DFT results

According to r²SCAN shifted to the HSE06 gap, CoGe (cobalt monogermanide) [Pnma] has an a-axis refractive index at 589 nm of 5.32, a n (E ∥ b, λ = 589 nm) of 7.45 and a RI at 589 nm (along c) of 7.09.

At the r²SCAN+U shifted to the HSE06 gap level, MgNiMnF6 [P-31c] shows a n$_{⊥c}$ (λ = 589 nm) of 1.50 and a RI at 589 nm (along c) of 1.48.

According to r²SCAN shifted to the HSE06 gap, BaAg2CrS4 [I-42m] has a n$_{⊥c}$ (λ = 589 nm) of 2.98 and a RI at 589 nm (along c) of 2.67.

According to r²SCAN+rVV10 shifted to the HSE06 gap, Cs3TlCe2Se6 [C2/m] has a refractive index at 589 nm approximately along c* of 2.83, a refractive index at 589 nm for light polarized at 10° to a of 3.11 and a n (E ∥ b, λ = 589 nm) of 3.18.

According to r²SCAN shifted to the HSE06 gap, PtGd$_2$BaO$_5$ [P4/mbm] has a n$_{⊥c}$ (λ = 589 nm) of 2.28 and a RI at 589 nm (along c) of 2.33.

At the r²SCAN shifted to the HSE06 gap level, Ac3MoN5 [I4/mcm] shows a n$_{⊥c}$ (λ = 589 nm) of 2.97 and a RI at 589 nm (along c) of 3.13.

At the r²SCAN shifted to the HSE06 gap level, Tc$_2$BaF$_{11}$ [I4/mcm] shows a n$_{⊥c}$ (λ = 589 nm) of 1.31 and a RI at 589 nm (along c) of 1.64.

According to r²SCAN shifted to the HSE06 gap, Sc$_2$USr$_3$P$_6$ [C2/m] has a refractive index at 589 nm approximately along c* of 3.67, a n (E ∥ b, λ = 589 nm) of 4.07 and a refractive index at 589 nm for light polarized at 8° to a of 4.21.

At the r²SCAN+rVV10 shifted to the HSE06 gap level, C$_4$H$_5$NO$_2$S$_2$ [P2$_1$2$_1$2$_1$] shows an a-axis refractive index at 589 nm of 1.90, a n (E ∥ b, λ = 589 nm) of 1.97 and a RI at 589 nm (along c) of 1.89.

According to r²SCAN+rVV10 shifted to the HSE06 gap, Ho2NBrCl2 [C2/m] has a refractive index at 589 nm for light polarized at 22° to a of 2.06, a n (E ∥ b, λ = 589 nm) of 2.10 and a refractive index at 589 nm at 51° to the c axis of 2.12.

According to r²SCAN shifted to the HSE06 gap, Mg$_3$(AsO$_4$)$_2$ (magnesium arsenate) [I$\bar{4}$] has a n$_{⊥c}$ (λ = 589 nm) of 1.74 and a RI at 589 nm (along c) of 1.70.

According to r²SCAN+rVV10 shifted to the HSE06 gap, PuOCl$_2$ [Immm] has an a-axis refractive index at 589 nm of 2.42, a n (E ∥ b, λ = 589 nm) of 2.03 and a RI at 589 nm (along c) of 1.87.

At the r²SCAN+rVV10 shifted to the HSE06 gap level, C$_6$H$_{15}$Cl$_2$N [P$\bar{1}$] shows a refractive index at 589 nm in a direction 11° from the b axis of 1.59, a refractive index at 589 nm for light polarized at 26° to a of 1.60 and a refractive index at 589 nm at 45° to the c axis of 1.65.

According to r²SCAN+rVV10 shifted to the HSE06 gap, RhLiK$_2$Br$_6$ [P$\bar{3}$m1] has a n$_{⊥c}$ (λ = 589 nm) of 2.04 and a RI at 589 nm (along c) of 2.01.

At the r²SCAN shifted to the HSE06 gap level, Pb$_2$OClF [Cmme] shows an a-axis refractive index at 589 nm of 2.19, a n (E ∥ b, λ = 589 nm) of 2.19 and a RI at 589 nm (along c) of 2.16.

According to r²SCAN shifted to the HSE06 gap, Ti$_5$La$_4$Te$_3$O$_{24}$ [P1] has a refractive index at 589 nm in a direction 33° from the b axis of 2.07, a refractive index at 589 nm for light polarized at 33° to a of 2.18 and a refractive index at 589 nm approximately along c* of 2.20.

According to r²SCAN+rVV10 shifted to the HSE06 gap, GaBiSrS$_4$ [P2$_1$/m] has a n (E ∥ b, λ = 589 nm) of 2.84, a refractive index at 589 nm for light polarized at 32° to a of 2.92 and a refractive index at 589 nm at 14° to the c axis of 2.95.

According to r²SCAN+rVV10 shifted to the HSE06 gap, C$_8$H$_{24}$AsGaSi$_2$ [P$\bar{1}$] has a refractive index at 589 nm in a direction 27° from the b axis of 1.73, a refractive index n for 589 nm light polarised nearly normal to the b–c plane of 1.75 and a refractive index at 589 nm at 38° to the c axis of 1.78.

According to r²SCAN shifted to the HSE06 gap, Nb$_2$Pr$_2$O$_7$Cl$_2$ [C2/m] has a refractive index at 589 nm approximately along c* of 2.17, a refractive index at 589 nm for light polarized at 8° to a of 2.20 and a n (E ∥ b, λ = 589 nm) of 2.23.

At the r²SCAN shifted to the HSE06 gap level, EuCs$_3$F$_7$ [Cm] shows a RI at 589 nm (along c) of 1.46, a n (E ∥ b, λ = 589 nm) of 1.60 and a refractive index at 589 nm normal to the bc plane of 1.65.

According to r²SCAN shifted to the HSE06 gap, Li2ScInS4 [P2/m] has a refractive index at 589 nm approximately along c* of 2.53, a refractive index at 589 nm for light polarized at 8° to a of 2.70 and a n (E ∥ b, λ = 589 nm) of 2.71.

At the r²SCAN+rVV10 shifted to the HSE06 gap level, C$_{14}$H$_{15}$NO$_6$ [P$\bar{1}$] shows a refractive index at 589 nm in a direction 24° from the b axis of 1.58, a refractive index at 589 nm normal to the bc plane of 1.81 and a refractive index at 589 nm at 13° to the c axis of 1.96.

According to r²SCAN+rVV10 shifted to the HSE06 gap, SnGe$_2$Se$_6$ [C2/c] has a refractive index at 589 nm at 4° to the c axis of 3.12, a n (E ∥ b, λ = 589 nm) of 3.22 and a refractive index n for 589 nm light polarised nearly normal to the b–c plane of 3.30.

According to r²SCAN+U shifted to the HSE06 gap, TiRb$_2$F$_5$ [Immm] has an a-axis refractive index at 589 nm of 1.44, a n (E ∥ b, λ = 589 nm) of 1.46 and a RI at 589 nm (along c) of 1.46.

According to r²SCAN+U shifted to the HSE06 gap, V$_6$Fe$_4$Ca$_3$O$_{24}$ [P$\bar{1}$] has a refractive index at 589 nm for light polarized at 52° to a of 2.12, a refractive index at 589 nm at 23° to the c axis of 2.16 and a refractive index at 589 nm in a direction 30° from the b axis of 2.18.

According to r²SCAN+rVV10 shifted to the HSE06 gap, Cd$_3$GeCl$_8$ [R$\bar{3}$m] has a n$_{⊥c}$ (λ = 589 nm) of 2.01 and a RI at 589 nm (along c) of 1.95.

According to r²SCAN shifted to the HSE06 gap, IrRbTeO$_6$ [P312] has a n$_{⊥c}$ (λ = 589 nm) of 1.51 and a RI at 589 nm (along c) of 1.99.

At the r²SCAN+U shifted to the HSE06 gap level, CsUAs$_2$O$_8$ [P$\bar{3}$m1] shows a n$_{⊥c}$ (λ = 589 nm) of 1.70 and a RI at 589 nm (along c) of 1.75.

At the r²SCAN+rVV10 shifted to the HSE06 gap level, PuSrLiSe$_3$ [P2$_1$/m] shows a refractive index at 589 nm for light polarized at 31° to a of 2.45, a n (E ∥ b, λ = 589 nm) of 2.75 and a refractive index at 589 nm at 44° to the c axis of 2.87.

At the r²SCAN shifted to the HSE06 gap+SOC level, SnBi$_4$S$_7$ [P2$_1$/m] shows a refractive index at 589 nm normal to the ab plane of 4.02, an a-axis refractive index at 589 nm of 4.74 and a n (E ∥ b, λ = 589 nm) of 5.06.

At the r²SCAN shifted to the HSE06 gap level, EuRb$_3$Sb$_2$O$_6$ [P$\bar{3}$m1] shows a n$_{⊥c}$ (λ = 589 nm) of 1.97 and a RI at 589 nm (along c) of 1.83.

At the r²SCAN shifted to the HSE06 gap+SOC level, LaH$_2$At [Pmmn] shows an a-axis refractive index at 589 nm of 2.93, a n (E ∥ b, λ = 589 nm) of 2.98 and a RI at 589 nm (along c) of 3.18.